orthorhombic GdAu in Cmcm, (111)-oriented surface by r2SCAN -> work function Φ 3.27 eV
Au2ZnAl2 in P-3m1, (01-12) surface by r2SCAN -> work function Φ 4.38 eV
tetragonal V5Ge3 in I4/mcm, (112)-oriented surface by r2SCAN -> work function Φ 3.99 eV
tetragonal PtPb2 in I4/mcm, (310)-oriented surface by r2SCAN -> work function Φ 3.96 eV
orthorhombic Th4Ni2C5 in Pmmm, (110)-oriented surface, NM calculation by r2SCAN -> work function Φ 2.73 eV
monoclinic Fe8Co2Si in C2/m, (310)-oriented surface by r2SCAN -> work function Φ 4.01 eV
tetragonal SrPt2Cd4 in P42/mnm, (211)-oriented surface by r2SCAN+rVV10 -> work function Φ 3.91 eV
rhombohedral Hf6O in R-3, (2-1-13)-oriented surface by r2SCAN -> work function Φ 3.98 eV